Compound	Space group	System	Method	Remark	Substitution energy [eV]
Be2SnGeP4	I-4	Si substituting for Ge, 1 in 4	DFT (PBEsol)	-	-0.4
CrN₂ (chromium nitride)	#194	substitutional vanadium on the chromium site, substituted fraction x = 1/18	revTPSS	doubtful: it includes the strain energy of another functional's geometry	-0.6
ordered WS₀.₅Se₁.₅	#25	substitutional phosphorus on the selenium site (PSe) (site 1 of 3), substituted fraction x = 1/12	HSE06+D3(BJ)	doubtful: it includes the strain energy of another functional's geometry	1.5
Sr₅Mg intermetallic	#155	substitutional lanthanum on the strontium site (LaSr) (next to 3 Mg and 9 Sr), substituted fraction x = 1/20	PET-OMat-S (machine-learned potential)	-	0.4
LaYSbTe	#160	substitutional lead on the antimony site (PbSb), substituted fraction x = 1/7	DFT (PBEsol)	-	1.3
Pd₂InS₃ (palladium indium sulfide)	#164	substitutional phosphorus on the sulfur site (PS), substituted fraction x = 1/18	PET-MAD-S 1.6 (machine-learned potential)	-	0.6
Au₄Sn₃ intermetallic	#220	substitutional bismuth on the tin site (BiSn), substituted fraction x = 1/12	r2SCAN+SOC	-	0.2
Hf5Zn	Cmmm	Mo substituting for Hf (site 1 of 3), 1 in 30	DFT (r2SCAN)	-	0.1
AgInSe₂O₈	#12	substitutional fluorine on the oxygen site (FO) (site 2 of 3), substituted fraction x = 1/32	DFT (PBEsol)	-	-0.6
fct CoPt	-	substitutional bismuth on the cobalt site (BiCo), substituted fraction x = 1/16	MACE-MPA-0 (machine-learned potential)	-	1.4
MoReSn₂S₈ (molybdenum rhenium tin sulfide)	#1	substitutional antimony on the tin site (SbSn) (site 1 of 2), substituted fraction x = 1/6	hybrid DFT (HSE06)	doubtful: it includes the strain energy of another functional's geometry	0.6
Cs2ScCl5	P4/mmm	Zr substituting for Sc, 1 in 4	TM	doubtful: it includes the strain energy of another functional's geometry	2.0
Ru₂FeAl intermetallic	#166	substitutional cobalt on the iron site (CoFe), substituted fraction x = 1/8	DFT (PBEsol)	-	0.6
BeZnGe₂N₄	#82	substitutional tin on the germanium site (SnGe) (site 2 of 2), substituted fraction x = 1/10	PBEsol+D3	doubtful: it includes the strain energy of another functional's geometry	1.1
BaSrHgSn intermetallic	#216	substitutional silicon on the tin site (SiSn), substituted fraction x = 1/8	DFT (PBEsol)	-	0.9
Nb₂Tl₅S₄Cl₉	#71	substitutional silicon on the thallium site (SiTl) (6-fold site), substituted fraction x = 1/10	DFT (r2SCAN)	-	3.5
Ta3Ti2VC6	P-1	Nb substituting for Ta (site 2 of 2), 1 in 6	PET-OMAD-S (machine-learned potential)	-	0.2
ordered LiSn₀.₅Ge₀.₅S₂	#8	substitutional silicon on the germanium site (SiGe), substituted fraction x = 1/4	DFT-LDA	doubtful: it includes the strain energy of another functional's geometry	-1.0
BaAg₂Zn₂ intermetallic	#139	substitutional lithium on the zinc site (LiZn), substituted fraction x = 1/10	DFT (PBEsol)	-	0.1
La₂Rh₃AuSb₄ (lanthanum rhodium gold antimonide)	#21	substitutional calcium on the lanthanum site (CaLa), substituted fraction x = 1/6	r2SCAN+SOC	doubtful: it includes the strain energy of another functional's geometry	1.2
CuPN₂	#122	substitutional fluorine on the nitrogen site (FN), substituted fraction x = 1/16	DFT (PBEsol)	-	0.4
CaY₂In₉ intermetallic	#123	substitutional tin on the indium site (SnIn) (site 1 of 4), substituted fraction x = 1/18	DFT-LDA	doubtful: it includes the strain energy of another functional's geometry	0.0
MoCu3Te4	P-43m	Se substituting for Te, 1 in 16	DFT-LDA	doubtful: it includes the strain energy of another functional's geometry	-0.4
In₃Se₂S₂	#160	substitutional nitrogen on the sulfur site (NS) (site 1 of 2), substituted fraction x = 1/8	DFT (PBEsol)	-	1.3